First-principles data

At the mBEEF level, a neutral Si vacancy in Ti3Cr2Si3 (space group P63/mcm) (32-atom cell, from the pure elements) (remark: doubtful: it includes the strain energy of another functional's geometry) shows a ΔE_f of 3.38 eV.